Simulation summary

We ran r²SCAN+U on MgSn2VO6 (R-3) and found that its formation energy is -2.20 eV/atom.
We ran DFT (r2SCAN) on Mg₄Si (I4/mmm) and found that its formation energy is 0.16 eV/atom.